Crystal & Symmetry & Case & Functional & Fermi level above E$_V$ at which the stable charge state changes between 0 and -1, for a hydrostatic volume change of -1.5% [eV] & Fermi level above E$_V$ at which the stable charge state changes between 0 and -1, for a hydrostatic volume change of +1.5% [eV] & (0/-1) transition level above the valence band maximum under -2% biaxial (001) in-plane strain, for the lowest-energy orientation [eV] & (0/-1) transition level above the valence band maximum under +2% biaxial (001) in-plane strain, for the lowest-energy orientation [eV] & (0/-1) charge transition level above the VBM at -1% strain under uniaxial stress along [110], most favorable defect orientation [eV] & (0/-1) charge transition level above the VBM at +1% strain under uniaxial stress along [110], most favorable defect orientation [eV] \\
\hline
diamond-cubic Ge & Fd-3m & vacancy of Ge next to interstitial O, in its lowest form at each charge & HSE06 & 0.346 & 0.305 & 0.354 & 0.145 & 0.260 & 0.280 \\